At the LDA level, monoclinic RhRu4Ni3 (P2/m, no. 10) shows an enthalpy of formation of 0.15 eV atom⁻¹.